1. ordered Hf$_{0.8}$Zr$_{0.2}$C (I4/m), dilute Na solute: DFT-r2SCAN ΔH$_{sol}$(Na) 4.89 eV, enthalpy of solution of Na at saturation 4.89 eV, V(cell with one Na solute) − V(pristine cell) 12.7 Å3